DFT results

formula	symmetry	case	functional	remark	result
In-Ga-O in the amorphous phase (In:Ga at. ratio 2:1)	-	Ga atom (bonded to 5 O; 3.82 Å from the defect) at an O vacancy (charge 0; the missing O was bonded to 2 In and 1 Ga; nearest metals Ga at 1.6 Å, In at 2.0 Å, In at 2.6 Å, In at 3.1 Å and In at 3.4 Å)	DFT-r2SCAN	not checked against measurements; a learned potential made the glass; with the core hole its sign may differ	initial-state ΔBE(Ga 1s) vs. the Ga mean in the defect-free film -0.23 eV; initial-state contribution to the Ga 1s binding energy shift, referenced to the same atom with no defect present -0.08 eV
Si2N2O	Cmc21	Mn on Si's site, charge -1, spin 2, about C1 symmetry, nucleus: Mn with 1 O at 1.81 Å and 3 N at 1.87 to 1.96 Å, part of the defect and with the most spin	DD-PBE0 on HSE06 geometries	not checked against measurements	manganese-55 quadrupolar coupling constant -35.2 MHz